We ran GGA-PBE on AgInSn (space group Amm2) (remark: doubtful: it includes the strain energy of another functional's geometry) and found that its energy of formation is 0.1 eV/atom.
We ran GGA-PBE on the (100) surface of HfTiO4 (space group I-4m2) (3.9 Å film) and found that its electron affinity is 3.6 eV.
We ran PBEsol+D3(BJ) on the (110) surface of Cu (space group Fm-3m) (7.6 Å film) (remark: doubtful: it includes the strain energy of another functional's geometry) and found that its surface energy is 2.9 J/m2. Measurements on Cu (Fm-3m) find a mean surface energy of 1.65 J/m².
When a Ta-on-Nb substitution in Hf5NbC6 (space group P-3m1) (1 in 4) is calculated with r2SCAN+D3(BJ), the density of states within about 0.4 eV of the Fermi level is 0.183 states/eV per atom.
When a neutral As-on-Al antisite in ordered Al0.25Ga0.75As (space group Pm-3m) (32-atom cell) is calculated with GGA-PBE, the mean outward shift of the defect site's first shell of neighbours is 0.029 Å and the largest shift of a host atom is 0.029 Å.
We ran r²SCAN on the (010) face of ordered Ga0.2Al0.8Sb (space group Imm2) (10.9 Å film) and found that its ionization energy is 5.0 eV.
We ran PW91 on the (11-20) face of ordered PbS0.2Se0.4Te0.4 (space group R3m) (6.6 Å film) and found that its ionization energy is 4.5 eV.
When the (11-20) face of Li4Ag2InBi (space group R3m) (9.3 Å film) is calculated with MACE-MPA-0 (machine-learned potential), the surface energy is 0.5 J/m2.
We ran HSE06@PBE on the (010) face of GeSi2N4 (space group P21/m) (7.5 Å film) and found that its electron affinity is 4.5 eV.
We ran MACE-MPA-0 (machine-learned potential) on TiBiRu2O6 (space group R3) and found that its bulk modulus is 186 GPa.
We ran GGA-PBEsol on In substituting for Cd (next to 1 S and 3 Se) in HgCd2S2Se (space group P3m1) (1 in 8) and found that its substitution energy is 0.3 eV.
When Zn substituting for Ge (next to 1 Ge, 4 Si and 5 W) in W3MoGe3Si5 (space group Cm) (11.1% Zn) is calculated with GGA-PBEsol, the density of states within about 0.4 eV of the Fermi level is 0.227 states/eV per atom.
We ran GGA-PBE on an atomically thin sheet of Ta2Se5 (space group Pmmn) (1 layer) and found that its electron affinity is 5.3 eV.
When the (010) face of lithium metatitanate (space group Immm) (3.9 Å film) is calculated with GGA-PBEsol, the electron affinity is 2.7 eV.
When Al2B4PN5 (space group C222) is calculated with MACE-MPA-0 (machine-learned potential), the shear modulus (Hill average) is 118.2 GPa, the Young's modulus (Hill average) is 300.0 GPa, the highest zone-centre vibration of the computed cell is 818.1 cm⁻¹, the energy of mixing from AlB2N3 and AlB2P3 in the I-4m2 structure is 180.5 meV/atom, the Poisson's ratio (Hill average) is 0.269 and the Vickers hardness (empirical estimate) is 17.86 GPa.
We ran LAK on Mg2CuZnO4 (space group Pmmm) and found that its calculated band gap is 0.0 eV.
When the (0001) face of A-type scandium oxide (16.6 Å film) is calculated with LDA, the electron affinity is 3.7 eV.
When the (110) face of Co3Pd (space group Pmmm) (8.3 Å film) is calculated with GGA-PBE, the work function is 4.8 eV.
When a H-on-F substitution in CaCrF4 (space group I4/mcm) (1 in 16) is calculated with r²SCAN, the lattice constant a is 5.424 Å, the lattice constant c is 10.55 Å, the mean distance from the doped site to its nearest neighbour is 1.758 Å and the change in volume per atom is -0.556 %.
When a neutral native Ta interstitial in tantalum carbide (space group P63mc) (32-atom cell, Ta-rich) is calculated with LDA (remark: doubtful: it includes the strain energy of another functional's geometry), the defect formation energy is 2.4 eV.
When a neutral Mg vacancy in MgZnO2 (space group R-3m) (under +2.4% of biaxial strain in the (0001) plane ({111} on the underlying cubic axes), 28-atom cell) is calculated with PBE0, the calculated gap between filled and empty levels is 0.000 eV, the net spin moment of the cell is 2 μB and the largest spin moment on one atom is 0.198 μB.
We ran PET-OMat-S (machine-learned potential) on the (110) face of CoPtAl2 (space group P4/mmm) (4.2 Å film) and found that its surface energy is 1.5 J/m2.
When the (010) face of TiCoNi2Si2 (space group Pmc21) (13.7 Å film) is calculated with LDA, the work function is 4.3 eV.
We ran PET-OMat-S+D3(BJ) (machine-learned potential) on Cs5Sr2BiSb2 (space group I4mm) and found that its transverse speed of sound in a polycrystal is 1.373 km/s and its elastic Debye temperature is 124.7 K.